At the r2SCAN+rVV10 level, a C atom (bonded to O and 2 C; one of 2 alike) of intact adsorbed hexafluoroacetylacetone (enol) on monoclinic HfO2(-111) fluorinated to 18.3 F atoms/nm² (0.76 nm⁻² coverage) (remark: the surface is metastable, as it has a lower form; a bond of the surface opens) shows an internuclear distance of the carbon-oxygen bond of 1.29 Å, a smallest bonded C–C distance of 1.37 Å, a length of the longest carbon–carbon bond of 1.53 Å and a height relative to the topmost heavy atom of the surface before adsorption of 2.0 Å.
At the r2SCAN+rVV10 level, a C atom (in C4O4W; bonded to O and W, and to 2 Ru of the surface; one of 2 alike) of the adsorbed product of the step W(CO)5* → W(CO)4* + CO* (earlier: W(CO)6 dissociates at its bond to CO) on bare Ru(0001) surface (0.99 nm⁻² coverage) (remark: the product may have lower forms) shows an internuclear distance of the carbon-oxygen bond of 1.23 Å, an internuclear distance of the carbon-tungsten bond of 2.05 Å, a closest C–Ru contact distance to the surface of 2.09 Å, a d_max(C–Ru_surf) of 2.51 Å and a height relative to the topmost heavy atom of the surface before adsorption of 1.9 Å.
At the r2SCAN+rVV10 level, a C atom (in CO; bonded to O, and to Ir of the surface; one of 2 alike) of the adsorbed product of the step W(CO)5* → W(CO)4* + CO* (earlier: W(CO)6 dissociates at its bond to CO) on bare Ir(111) surface (0.98 nm⁻² coverage) (remark: the product may have lower forms) shows an internuclear distance of the carbon-oxygen bond of 1.15 Å, a bond length between adsorbate C and surface Ir of 1.83 Å and a height relative to the topmost heavy atom of the surface before adsorption of 2.1 Å.
At the PBEsol at r2SCAN's lattice level, a defect pair of an Al-on-Si substitution and a C-on-Si substitution in quartz (silicon(IV) oxide) in P3_221 (charge state 0, C1 symmetry) shows a d_min(C–O) at the defect of 1.248 Å.
At the r2SCAN+rVV10 level, a C atom (bonded to O, and to Al of the surface) of intact adsorbed CO on a-Al2O3 (7.2 F/nm²) (0.90 nm⁻² coverage) (remark: one small patch, and a learned potential made the glass; the surface is metastable, as it has a lower form) shows an internuclear distance of the carbon-oxygen bond of 1.12 Å, a bond length between adsorbate C and surface Al of 2.22 Å and a height relative to the topmost heavy atom of the surface before adsorption of 0.3 Å.
At the r2SCAN+rVV10 level, a C atom (bonded to O and Co, and to Si of the surface) of intact adsorbed Co(CO)3(NO) on bare (100)-oriented silicon surface with asymmetric dimers in a primitive (2×2) pattern (0.85 nm⁻² coverage) shows an internuclear distance of the carbon-oxygen bond of 1.18 Å, an internuclear distance of the carbon-cobalt bond of 1.93 Å, a bond length between adsorbate C and surface Si of 1.99 Å and a height relative to the topmost heavy atom of the surface before adsorption of 1.3 Å.
According to PBEsol at r2SCAN's lattice, C in an interstitial position in beta-gallium sesquioxide in C2/m (charge state 0, 3-fold coordinated O site, C1 symmetry) has a length of the defect's C-O bond of 1.258 Å.